At the PET-MAD-S 1.6 (machine-learned potential) level, a neutral vacancy on the Ca sublattice (site 2 of 2) in Ca2PtSrY (P4/mmm) (30-site supercell, all Δμ = 0 relative to the elemental phases) shows a formation energy E_f of 0.8 eV.
At the PET-OMAD-S (machine-learned potential) level, a neutral vacancy on the Ru sublattice in Al4Co2CuRu (I4/mmm) (32-site supercell, all Δμ = 0 relative to the elemental phases) shows a formation energy E_f of 1.5 eV.
At the DFT (PBEsol) level, a neutral vacancy on the Mg sublattice (next to 8 Mg and 4 Pt) in Mg5Pt2 (P-1) (28-atom cell, Pt-rich growth conditions) shows a formation energy E_f of 0.8 eV.
According to rev-vdW-DF2, a neutral vacancy on the Nb sublattice (next to 4 C) in AlC2N2Nb3 (P3m1) (32-site supercell, all Δμ = 0 relative to the elemental phases) (remark: doubtful: it includes the strain energy of another functional's geometry) has a formation energy E_f of 3.6 eV.
At the DFT (r2SCAN) level, a neutral Ti-on-Hf antisite in HfTiZn2 (P4/mmm) (32-atom cell, from the pure elements) shows a formation energy E_f of 0.1 eV.
At the PET-OMat-S (machine-learned potential) level, a neutral vacancy on the Cs sublattice in CsH3Na2 (Immm) (30-site supercell, all Δμ = 0 relative to the elemental phases) shows a formation energy E_f of 2.0 eV.
According to PET-OMat-S (machine-learned potential), a neutral vacancy on the Pt sublattice (site 1 of 2) in Ba2GePt6Sn (C2/m) (30-site supercell, all Δμ = 0 relative to the elemental phases) has a formation energy E_f of 0.6 eV.
At the DFT (PBEsol) level, a neutral S vacancy (site 2 of 3) in Cd7S5Se2 (I-4m2) (28-atom cell, from the pure elements) shows a formation energy E_f of 2.7 eV.
At the OFR2 level, a neutral V vacancy in Ti2VCN2 (I4/mmm) (30-atom cell, from the pure elements) (remark: doubtful: it includes the strain energy of another functional's geometry) shows a formation energy E_f of 3.5 eV.
According to hybrid DFT (HSE06), a neutral Pt vacancy (site 3 of 4) in Ta2Pt9Ag (P4/mmm) (24-atom cell, from the pure elements) (remark: doubtful: it includes the strain energy of another functional's geometry) has a formation energy E_f of 2.2 eV.
At the DFT (r2SCAN) level, neutral interstitial Sb in AuBa2Sb (P4/mmm) (32-site supercell, all Δμ = 0 relative to the elemental phases) (remark: doubtful) shows a formation energy E_f of 0.4 eV.
At the hybrid DFT (HSE06) level, a neutral vacancy on the Al sublattice (next to 3 Al and 2 Rh) in Al6BaRh (P4/mmm) (32-site supercell, all Δμ = 0 relative to the elemental phases) (remark: doubtful: it includes the strain energy of another functional's geometry) shows a formation energy E_f of 2.6 eV.
According to r²SCAN+D3(BJ)-ATM, neutral interstitial Y in Bi2Sb3TeY6 (C2/m) (36-site supercell, all Δμ = 0 relative to the elemental phases) (remark: doubtful: it includes the strain energy of another functional's geometry) has a formation energy E_f of 4.1 eV.
At the optB88-vdW level, neutral Al on the Ga site (site 2 of 2) in AlGa3N2P2 (Amm2) (32-site supercell, all Δμ = 0 relative to the elemental phases) (remark: doubtful: it includes the strain energy of another functional's geometry) shows a formation energy E_f of -1.5 eV.
At the r²SCAN+D4+SOC level, neutral Sb on the Ga site (site 4 of 6) in AsGa6P4Sb (Pm) (24-site supercell, all Δμ = 0 relative to the elemental phases) shows a formation energy E_f of 2.7 eV.
According to DFT (PBEsol), neutral interstitial Ni in Co2NiTe4 (I4_1/amd) (28-site supercell, all Δμ = 0 relative to the elemental phases) (remark: doubtful: it relaxed to a cell whose proportions differ from the given one's by over 8%) has a formation energy E_f of 0.4 eV.
At the SevenNet-l3i5 (machine-learned potential) level, a neutral interstitial C atom in LaNi2ScSn2 (C2/m) (24-site supercell, all Δμ = 0 relative to the elemental phases) shows a formation energy E_f of 1.5 eV.
According to TM, a neutral vacancy on the In sublattice (9-fold site) in In5Ir (I4/mcm) (24-atom cell, Ir-rich growth conditions) (remark: doubtful: it includes the strain energy of another functional's geometry) has a formation energy E_f of 0.7 eV.
At the hybrid DFT (HSE06) level, a neutral vacancy on the Ge sublattice (site 1 of 5) in AlGe7Zr4 (C2) (48-site supercell, all Δμ = 0 relative to the elemental phases) (remark: doubtful: it includes the strain energy of another functional's geometry) shows a formation energy E_f of 2.4 eV.
At the DFT (r2SCAN) level, a neutral interstitial O atom in Cl3CoTl (P6_3/mmc) (30-site supercell, all Δμ = 0 relative to the elemental phases) (remark: doubtful: the cells may be in different spin or electronic states, so their differences needn't come from the stated change) shows a formation energy E_f of 0.6 eV.
According to DFT (PBEsol), a neutral vacancy on the O sublattice (next to 2 Nb) in Ba3Nb2O9Ti (P-3m1) (30-site supercell, all Δμ = 0 relative to the elemental phases) has a formation energy E_f of 6.5 eV.
At the vdW-DF-cx level, a neutral vacancy on the Se sublattice (site 3 of 3) in HfPt4S4Se6 (C2/m) (30-site supercell, all Δμ = 0 relative to the elemental phases) (remark: doubtful: it includes the strain energy of another functional's geometry) shows a formation energy E_f of 2.0 eV.
At the hybrid DFT (HSE06) level, a neutral Sc-on-Na antisite (site 2 of 2) in Na2LiScCl6 (R3) (40-atom cell, from the pure elements) (remark: doubtful: it includes the strain energy of another functional's geometry) shows a formation energy E_f of 1.5 eV.
According to r²SCAN+D3(BJ), neutral Al on the Ga site (site 2 of 3) in AlCu4Ga3O8 (P2/m) (32-site supercell, all Δμ = 0 relative to the elemental phases) has a formation energy E_f of -3.0 eV.
According to DFT (r2SCAN), a neutral interstitial H atom in SSnTe (C2) (24-site supercell, all Δμ = 0 relative to the elemental phases) has a formation energy E_f of 0.1 eV.
According to rMS-RPBEl, neutral Hf on the Nb site in HfNbTa (P3m1) (27-site supercell, all Δμ = 0 relative to the elemental phases) (remark: doubtful: it includes the strain energy of another functional's geometry) has a formation energy E_f of 0.2 eV.
At the hybrid DFT (HSE06) level, a neutral B interstitial in FePd3 (P63/mmc) (24-atom cell, Fe-rich) (remark: doubtful: it includes the strain energy of another functional's geometry) shows a formation energy E_f of -0.1 eV.
According to hybrid DFT (HSE06), a neutral Ag-on-Al antisite (5-fold site) in BaAgAl3 (I4mm) (25-atom cell, from the pure elements) (remark: doubtful: it includes the strain energy of another functional's geometry) has a formation energy E_f of 0.1 eV.
According to DFT (r2SCAN), a neutral H interstitial in NiGe2 (Fm-3m) (24-atom cell, Ge-rich) has a formation energy E_f of 1.3 eV.
At the hybrid DFT (HSE06) level, a neutral vacancy on the Ge sublattice in Co3Ga2Ge (Cmmm) (24-site supercell, all Δμ = 0 relative to the elemental phases) (remark: doubtful: it includes the strain energy of another functional's geometry) shows a formation energy E_f of 2.0 eV.
At the SOGGA level, a neutral Y vacancy in Y2GaSnGe (P21/m) (30-atom cell, from the pure elements) (remark: doubtful: it includes the strain energy of another functional's geometry) shows a formation energy E_f of 4.0 eV.
According to mBEEF, neutral Si on the Sn site in C3GeSi3Sn (C2) (32-site supercell, all Δμ = 0 relative to the elemental phases) (remark: doubtful: it includes the strain energy of another functional's geometry) has a formation energy E_f of -1.1 eV.